Simulation summary

Crystal; Space group; Functional; Result
Ni2Pd5Au5; C2/m, no. 12; r²SCAN; "3d-projected local density of states at the Fermi level per eV per nickel atom 1.37; 4d-projected local density of states at the Fermi level per eV per palladium atom 0.52; 5d-projected local density of states at the Fermi level per eV per gold atom 0.16"
CuAuTe2Se2; P2/c; HSE06; "calculated min. direct gap 0.66 eV; calculated band-gap energy (incl. SOC) 0.26 eV; calculated lowest direct energy gap with spin–orbit effects 0.71 eV"